Calculated properties

Compound; Symmetry; Case; Method; Remark; Smallest-magnitude principal value of the ²⁹Si hyperfine tensor [MHz]; Intermediate-magnitude principal value of the ²⁹Si hyperfine tensor [MHz]; ²⁹Si A-tensor eigenvalue of greatest magnitude [MHz]
4H-SiC; P63mc; Mg on Si's site next to Sc on Si's site, 4H polytype, charge -1, spin 1, on the hexagonal site of Si and the quasi-cubic site of Si, about C1 symmetry, nucleus: Si with 4 C at 1.80 to 1.89 Å, 1.8 Å from the atom with the most spin; HSE06 hybrid DFT; "the ground state is unsure; the isotropic part lacks core polarization"; 14.4; 14.6; 15.2
diamond cubic Si; Fd-3m; Ga on Si's site next to interstitial Co, charge 0, spin 1, about C3v symmetry, nucleus: Si with 4 Si at 2.35 to 2.36 Å, 4.49 Å from the atom with the most spin, mean of 6 alike; HSE06 hybrid DFT; the isotropic part lacks core polarization; -4.15; -4.35; -5.64